First-principles data

crystal, symmetry, system, theory, result
Pd2P2O7, C2/c, "(20-1) surface, ending in O over O, half a plane of Pd, P and O", DFT (r2SCAN), mean surface energy 0.80 J/m²; empty surface states below conduction bottom 0.66 eV; mean tensile surface stress averaged over directions 0.7 N/m
ZnSnxGe1−xP2 (x = 0.875), #122, randomly substituted solid solution, hybrid DFT (HSE06), "gaps to the conduction edge at other points (zone-boundary point k = (0.5, 0.5, 0)) 1.89 eV; gaps to the conduction edge at other points (near k = (0.14, 0, 1)) 1.95 eV; gaps to the conduction edge at other points (near k = (0, 0, 0.66)) 2.09 eV"